h-BN, pair made of the nitrogen vacancy and a boron antisite on the nitrogen site (VN–BN), at the measured lattice, charge 0, spin 1/2, about Cs symmetry, nucleus: B with 2 N at 1.43 to 1.44 Å and 1 B at 1.58 Å, 1.58 Å from the atom with the most spin by HSE06 hybrid DFT (remark: in a test radical the isotropic part was over 25% off the all-electron value) → A(¹¹B) principal value (smallest in magnitude) -10.3 MHz, middle ¹¹B hyperfine tensor eigenvalue (ordered by magnitude) -16.6 MHz, boron-11 HFC principal value (largest in magnitude) -18.9 MHz, core-polarization correction to the ¹¹B Fermi-contact hyperfine coupling -2.30 MHz